HSE gives Ba3OSe2 (space group P-3m1) a calculated density of 5.310 g/cc, a ⟨dNN⟩ of 3.081 Å, an a-axis lattice constant of 4.393 Å, a unit cell dimension c of 10.96 Å and an average of the 6 shortest interatomic distances from the Se site of 3.239 Å.